{"formula": "w-AlN:Er with Er at 16.7% of cation sites", "case": "stress-free, Al40Er8N48 SQS supercell, one configuration", "xc": "DFT-LDA", "remark": "the same calculation in HSE06 missed its lab check; 4f levels left out", "calculated band gap (counting any defect levels) [eV]": 3.57}
{"formula": "the 180° domain wall on (010) in polar orthorhombic (Pca21) HfO2", "case": "with the tetragonal pattern kept and the polar layers in register", "xc": "r2SCAN+rVV10", "remark": "not checked against measurements", "calculated band gap (of a single domain, on the supercell's k-mesh) [eV]": 4.98, "calculated band gap (with the walls, on the supercell's k-mesh) [eV]": 4.86, "ΔE_VBM relative to a single domain [eV]": 0.14, "conduction band edge relative to a single domain's [eV]": 0.02}
{"formula": "La,Ga-codoped polar orthorhombic (Pca2_1) ZrO2 with La on 3.12% and Ga on 3.12% of the cation sites and compensating vacancies on 1.56% of the O sites", "case": "zero external stress, single Zr30LaGaO63 SQS cell, concerted ferroelectric switching by O migration across the cation layers via Pbcm", "xc": "HSE06 on r2SCAN+rVV10 geometries", "calculated band gap (at the transition state) [eV]": 5.00}
{"formula": "monoclinic (P21/c) Hf0.5Zr0.5O2 with Ba on 3.12% of the cation sites and compensating vacancies on 1.56% of the O sites", "case": "clamped to the polar phase's (111) plane at 0% biaxial strain, in its own lowest orientation, one quasi-random Zr16Hf15BaO63 cell", "xc": "DFT-LDA", "remark": "not checked against measurements", "calculated band gap (counting any defect levels) [eV]": 3.57}